ferroelectric orthorhombic hafnium(IV) oxide, pair made of a Si-on-Hf substitution and a Zr-on-Hf substitution, charge +1, spin 1/2, about C1 symmetry, nucleus: Hf with 7 O at 2.01 to 2.48 Å, 2.48 Å from the atom with the most spin by HSE06 (remark: the electron may be partly the host's own; the isotropic part lacks core polarization) -> A_iso(¹⁷⁷Hf) -4.03 MHz, ¹⁷⁷Hf anisotropic hyperfine parameter b (A∥ = a + 2b) 0.12 MHz